Calculated properties

## C2H4Sb4 (Cc)
evGW0@r²SCAN results
computed bandgap: 1.94 eV

## vanadium cobalt silicide V6CoSi7 (P4/mmm)
DFT (r2SCAN) results
computed bandgap: 0.00 eV

## Ni6SiGe (P4/mmm), +2% uniaxial strain along [100], other dimensions held
LAK results
computed bandgap: 0.00 eV

## intermetallic Ta5CoRu5Pt (Imm2), +2.25% shear strain between [010] and [001]
hybrid DFT (HSE06) results
computed bandgap: 0.00 eV